Computed values

TiTaNbMo₆ (P312), -0.75% biaxial strain in the (0001) plane / DFT (r2SCAN) / density of states within about 0.2 eV of the Fermi energy: 0.638 states/eV per atom / strain energy E_s: 1.735 meV/atom / avg. in-plane stress (+ = tension): -2.140 GPa
LaFeCN (P4/nmm), at 10 GPa / DFT (PBEsol) / density of states within about 0.2 eV of the Fermi energy: 0.393 states/eV per atom
La₃Se₂S (Immm) / DFT (PBEsol) / V/N: 26.3 Å^3/atom
rock-salt BaO (Fm-3m), +1.5% shear strain between [001] and [110] / DFT (LDA) (remark: doubtful) / conduction-band effective mass: 0.46 mₑ; vs experiment: unstrained BaO (phase not stated): electron mass 0.86 m_e (500 to 700 K, polaron, Hall mobility)
C₄H₄TlI₃N₂ (P1̄) / rVV10 / V/N: 20.2 Å^3/atom
C₂H₆Zn (P2₁/c) / HSE06+D3 / shortest H–neighbor distance in the first coordination shell: 1.092 Å / longest H–X distance (X = first-shell neighbor): 1.094 Å
YTiTaO₆ (yttrium titanium tantalate) (P4₂nm) / SCAN / calculated minimum direct band gap: 2.638 eV
Sc3Mn2PtGe3 (Amm2), spins ferromagnetic / DFT (r2SCAN) / V/N: 17.3 Å^3/atom
Ru₄PtNi (Cm), Cm order with 50% unlike pairs / hybrid DFT (HSE06) / density of states within about 0.4 eV of the Fermi energy: 0.817 states/eV per atom
Ti₆CoNi (P6̄m2) / DFT (PBEsol) / E_f: -0.02 eV/atom
V₃Co₄Si (Pmmm) / DFT (LDA) (remark: doubtful: it includes the strain energy of another functional's geometry) / E_f: -0.22 eV/atom
Pd2Co3Pt2Ni (I-4m2), +1.5% biaxial strain in the (100) plane / hybrid DFT (HSE06) / near-E_F spin polarization: -17.03 % / maximum site-projected spin moment: 2.546 μ_B
MnPtPdSi (F4̄3m), at 4 GPa / CHGNet 0.3.0 (machine-learned potential) / V/N: 14.3 Å^3/atom
V2CoNi3 (P4/mmm) / hybrid DFT (HSE06) (remark: doubtful: the cell isn't fully relaxed) / calculated energy gap: 0.00 eV
BaIn2 (P6/mmm) / DFT (PBEsol) / softest optical mode frequency at q = 0 (negative if unstable): 26.26 cm-1
ordered Ge₀.₅Sn₀.₅O₂ (C2) / DFT (PBEsol) / V/N: 19.0 Å^3/atom
MgTiCl₆ (P3) / evGW0@r2SCAN / calculated energy gap: 4.76 eV
WNi₃AlGa (P4mm) / DFT (r2SCAN) / density of states within about 0.2 eV of the Fermi energy: 0.604 states/eV per atom
BaScCuSe₃ (Cmcm), +3% uniaxial strain along [100] / SevenNet-l3i5 (machine-learned potential) / V/N: 24.8 Å^3/atom
ScMn₂Al₅ (I4/mmm) / TM / density of states within about 0.4 eV of the Fermi energy: 0.426 states/eV per atom / maximum site-projected spin moment: 2.511 μ_B
Ni₃Pd₃InSn (Pm) / vdW-DF2 / density of states within about 0.2 eV of the Fermi energy: 0.713 states/eV per atom
SnS2 (P21/c) / Hartree-Fock / calculated minimum direct band gap: 9.237 eV; vs experiment: SnS2 (CdI2 type (C6), P-3m1): smallest direct gap 2.88 eV (direct transition, optical absorption)
Ta₂FeZn (P4/mmm) / DFT (PBEsol) / softest optical mode frequency at q = 0 (negative if unstable): 102.3 cm-1
FrKNaP (P3̄m1) / DFT (r2SCAN) / E_f: -0.37 eV/atom